First-principles data

Hg4C4PN7 (P1) was studied in LDA, where its directional harmonic mean hole mass ⟨1/mh*⟩⁻¹ equals 0.986 m₀.
Within LMBJ, BeCdSi2P4 (I-4) is found to have a directional harmonic mean hole mass ⟨1/mh*⟩⁻¹ of 0.389 m₀.
In4AlP5 (I-4m2) was studied in PBEsol, where its directional harmonic mean hole mass ⟨1/mh*⟩⁻¹ equals 0.175 m₀, its polycrystalline shear modulus in the Voigt-Reuss-Hill approximation equals 34.39 GPa, its Hill Young's modulus EH equals 88.77 GPa, its C11 equals 124.6 GPa and its C12 equals 32.80 GPa.
Ca2AlTaO6 (Fm-3m) was studied in r2SCAN (remark: doubtful), where its directional harmonic mean hole mass ⟨1/mh*⟩⁻¹ equals 1.143 m₀.
RbKSe5 (Cm) was studied in EV93, where its directional harmonic mean hole mass ⟨1/mh*⟩⁻¹ equals 0.522 m₀.
Within SCAN+rVV10, BaSr2CaSe4 (Cmmm) is found to have a directional harmonic mean hole mass ⟨1/mh*⟩⁻¹ of 0.464 m₀ and an enthalpy of mixing ΔH_mix from the Cmmm end members Ba3CaSe4 and Sr3CaSe4 of -3.552 meV atom⁻¹.
Within PBEsol, AlInSSe2 (Cc) is found to have a directional harmonic mean hole mass ⟨1/mh*⟩⁻¹ of 1.169 m₀, a polycrystalline shear modulus in the Voigt-Reuss-Hill approximation of 16.11 GPa, a Hill Young's modulus EH of 40.25 GPa, a maximum phonon frequency at Γ (simulation cell) of 471.3 1/cm, a Voigt-Reuss-Hill Poisson ratio ν_VRH of 0.250 and a longitudinal sound speed in the polycrystalline material of 3.349 km/s.
Within LDA, Ag3AuSe2 (R-3m) (remark: doubtful: it relaxed to a cell whose proportions differ from the given one's by over 8%) is found to have a directional harmonic mean hole mass ⟨1/mh*⟩⁻¹ of 0.532 m₀.
Within r2SCAN+rVV10, Ag3VSSe3 (R3m) is found to have a directional harmonic mean hole mass ⟨1/mh*⟩⁻¹ of 0.633 m₀.
Within PBEsol, BaSrPt2O6 (Amm2) is found to have a directional harmonic mean hole mass ⟨1/mh*⟩⁻¹ of 1.658 m₀, a polycrystalline shear modulus in the Voigt-Reuss-Hill approximation of 66.57 GPa, a Hill Young's modulus EH of 174.9 GPa, a Voigt-Reuss-Hill Poisson ratio ν_VRH of 0.314 and a longitudinal sound speed in the polycrystalline material of 5.167 km/s.
CdSnGeO4 (Pmc21) was studied in PBEsol, where its directional harmonic mean hole mass ⟨1/mh*⟩⁻¹ equals 0.673 m₀, its polycrystalline shear modulus in the Voigt-Reuss-Hill approximation equals 39.58 GPa, its Hill Young's modulus EH equals 105.0 GPa, its Voigt-Reuss-Hill Poisson ratio ν_VRH equals 0.326 and its longitudinal sound speed in the polycrystalline material equals 4.795 km/s.
Pb3ZnSe2Te2 (Amm2) was studied in MN15-L, where its directional harmonic mean hole mass ⟨1/mh*⟩⁻¹ equals 0.919 m₀.
BaCaZnTe3 (Cmcm) was studied in vdW-DF-cx, where its directional harmonic mean hole mass ⟨1/mh*⟩⁻¹ equals 0.339 m₀.
In4NP2As (P-4m2) was studied in MGGAC, where its directional harmonic mean hole mass ⟨1/mh*⟩⁻¹ equals 0.147 m₀.
Y2GaAlN4 (I-4) was studied in PBEsol, where its directional harmonic mean hole mass ⟨1/mh*⟩⁻¹ equals 1.130 m₀.
Within r2SCAN, Na4Li2PSb (Amm2) is found to have a directional harmonic mean hole mass ⟨1/mh*⟩⁻¹ of 0.690 m₀.
Within r2SCAN, Rb2LuGaBr6 (R-3) (remark: doubtful) is found to have a directional harmonic mean hole mass ⟨1/mh*⟩⁻¹ of 0.869 m₀.
Within PBEsol, Be2Si2PAs3 (C2) is found to have a directional harmonic mean hole mass ⟨1/mh*⟩⁻¹ of 0.256 m₀, a polycrystalline shear modulus in the Voigt-Reuss-Hill approximation of 61.41 GPa, a Hill Young's modulus EH of 148.8 GPa, a Voigt-Reuss-Hill Poisson ratio ν_VRH of 0.212 and a longitudinal sound speed in the polycrystalline material of 6.668 km/s.
Within r2SCAN, SnGeSi4 (Imm2) is found to have a directional harmonic mean hole mass ⟨1/mh*⟩⁻¹ of 0.166 m₀, a polycrystalline shear modulus in the Voigt-Reuss-Hill approximation of 56.26 GPa, a Hill Young's modulus EH of 136.8 GPa, a Voigt-Reuss-Hill Poisson ratio ν_VRH of 0.216 and a Vickers hardness HV from an empirical formula of 8.496 GPa.
Within EV93, Li4H2O2BrCl (Pm) (remark: doubtful) is found to have a directional harmonic mean hole mass ⟨1/mh*⟩⁻¹ of 0.752 m₀.
BaAg2F8 (I422) was studied in r2SCAN (remark: doubtful), where its directional harmonic mean hole mass ⟨1/mh*⟩⁻¹ equals 3.212 m₀.
Within MGGAC, Rb2InSbTe4 (P2/m) is found to have a directional harmonic mean hole mass ⟨1/mh*⟩⁻¹ of 0.856 m₀.
Cs3RbTe2 (P-4m2) was studied in LDA, where its directional harmonic mean hole mass ⟨1/mh*⟩⁻¹ equals 1.566 m₀, its polycrystalline shear modulus in the Voigt-Reuss-Hill approximation equals 4.30 GPa, its Hill Young's modulus EH equals 11.67 GPa, its C11 equals 19.36 GPa and its C12 equals 11.46 GPa.
MgGa2SnN4 (I-42m) was studied in r2SCAN, where its directional harmonic mean hole mass ⟨1/mh*⟩⁻¹ equals 0.420 m₀.
Within LDA, BAl4As4Sb (Imm2) (remark: doubtful) is found to have a directional harmonic mean hole mass ⟨1/mh*⟩⁻¹ of 0.354 m₀.
Within r2SCAN, SiGe3N4 (Pm) is found to have a directional harmonic mean hole mass ⟨1/mh*⟩⁻¹ of 0.343 m₀, a maximum phonon frequency at Γ (simulation cell) of 935.1 1/cm and an enthalpy of mixing ΔH_mix from the Pnnm end members SiN and GeN of 2.093 meV atom⁻¹.
Li2MgTiSe4 (I-4) was studied in LDA, where its directional harmonic mean hole mass ⟨1/mh*⟩⁻¹ equals 1.154 m₀.
Within PBEsol, Na2LiTaO4 (Cm) (remark: doubtful) is found to have a directional harmonic mean hole mass ⟨1/mh*⟩⁻¹ of 1.713 m₀.
Within PBEsol, Sc2In2AlN5 (R-3m) is found to have a directional harmonic mean hole mass ⟨1/mh*⟩⁻¹ of 0.636 m₀, a polycrystalline shear modulus in the Voigt-Reuss-Hill approximation of 118.9 GPa, a Hill Young's modulus EH of 299.2 GPa, a C11 of 386.9 GPa and a C12 of 132.4 GPa.
Within LDA, HgMg3S2Te2 (P3m1) is found to have a directional harmonic mean hole mass ⟨1/mh*⟩⁻¹ of 0.220 m₀.
Mg3Zn3S2Se2Te2 (C2) was studied in WC (remark: doubtful), where its directional harmonic mean hole mass ⟨1/mh*⟩⁻¹ equals 0.372 m₀.
Within rVV10, BaSrTeBr2 (P2/m) is found to have a directional harmonic mean hole mass ⟨1/mh*⟩⁻¹ of 0.752 m₀, a polycrystalline shear modulus in the Voigt-Reuss-Hill approximation of 8.97 GPa, a Hill Young's modulus EH of 23.37 GPa, a maximum phonon frequency at Γ (simulation cell) of 144.1 1/cm, an enthalpy of mixing ΔH_mix from the R-3m end members Sr2TeBr2 and Ba2TeBr2 of 3.213 meV atom⁻¹ and a Voigt-Reuss-Hill Poisson ratio ν_VRH of 0.303.